compound, symmetry, functional, magnetic moment [μB/atom]
Ca(ClO₂)₂, "C2, no. 5", DFT (r2SCAN), 0.00
BaMgSi, "Pnma, no. 62", hybrid DFT (HSE06), 0.00
Zr₅HgBi₃, "P6₃/mcm, no. 193", DFT (r2SCAN), 0.00
TaSeS, "P3m1, no. 156", optB86b-vdW, 0.00
KBr2Cl, P2/m, PBE0, 0.00
RbSb4O6Cl, P6/mmm, r2SCAN+rVV10, 0.00
SnBrF, "P4/nmm, no. 129", HSE06+D3, 0.00
AlB2-type YB2, P6/mmm, r2SCAN+rVV10, 0.00